the (02-21) InSnSb surface (space group P3m1) was studied in r²SCAN+rVV10, where its surface energy equals 0.56 J/m2. Within r²SCAN, the (11-24) NiAs-type MnSb surface (space group P63/mmc) is found to have a surface energy of 0.72 J/m2.